Calculated properties

## alpha-Al2O3 (R-3c), N on O's site next to Zr on Al's site, charge -1, C1 symmetry
RPBE at r2SCAN's lattice results
mean N–Al distance (defect N to 2 Al neighbours): 1.832 angstrom